Simulation summary

DFT (LDA) gives Be-doped monoclinic HfO$_2$ (P21/c) with Be on 6.25% of cation sites and charge-compensating vacancies on 3.12% of O sites (fully relaxed, single Hf$_{30}$Be$_2$O$_{62}$ SQS) (remark: not checked against measurements) a smallest of the three pseudocubic lattice parameters of 5.063 Å, a length of the middle pseudocubic axis of 5.101 Å and a length of the longest pseudocubic cell edge of 5.242 Å.
PBE0-D3(BJ)//ωB97X-D3(BJ) predicts that the gas-phase dissociative electron attachment e⁻ + SiCl2(NEtMe) → SiCl(NEtMe)⁻ + Cl (remark: not checked against measurements) has a thermochemical reaction threshold ΔE(0 K) of 2.51 eV.
RPBE gives Ti on Ni's site in Ni in Fm-3m (remark: this method missed its lab check) a principal value of the isotropic elastic dipole tensor, P (positive = expansive) of 4.1 eV.
ωB97X-D3(BJ) predicts that the gas-phase ligand exchange CuI + Si2H6 → CuH + SiH3SiH2I has a length of the reacting Cu–I bond in the first reactant of 2.37 Å, a MBO(Cu–I) for the reacting bond in the first reactant of 1.04, an atomic charge of Cu in the first reactant from Hirshfeld population analysis of 0.36 e, a r(Si-H) for the reacting bond of reactant 2 of 1.49 Å, a Si–H Mayer bond order in the second reactant (reacting bond) of 0.95 and a q(Si) (Hirshfeld, reacting atom of reactant 2) of 0.2 e.